Calculated properties

formula, space group, functional, result
Ni5Pt7, P-1, r²SCAN, net magnetization 0.6 μ_B/atom
monoclinic Ni1 O8 S2 Tl1, "C2/m, #12", r2SCAN+U, Ni spin moment magnitude (with SOC) 1.47 Bohr magnetons; net spin moment with SOC 1.00 μB per formula unit
monoclinic La2 Se4 Zn1, "P21/m, #11", r2SCAN+rVV10, E(VB) − E(VB−1) 0.28 eV
monoclinic Au1 Bi1 S2, "Cm, #8", r2SCAN+rVV10, electron effective mass 0.30 m0